Calculated properties

At the r²SCAN+U level, Cs$_{13}$Fe$_4$O$_{17}$ (P1) shows an average volume per atom of 23.7 Å³ per atom.
According to r²SCAN+D4, P$_2$O$_2$F$_4$ (P-1) has an average volume per atom of 14.6 Å³ per atom.